DFT results

Crystal & Space group & System & Method & Remark & Bader charge of the Ba atom in charge state +4 [e] & Bader charge of the Ba atom in charge state +3 [e] & Bader charge of the Ba atom in charge state +2 [e] & Bader charge of the Ba atom in charge state +1 [e] \\
\hline
HfZrO$_4$ (HZO) & #4 & Ba replacing Zr, ordered alloy & r2SCAN & this charge state isn't settled & 1.58 & 1.59 & 1.57 & 1.57 \\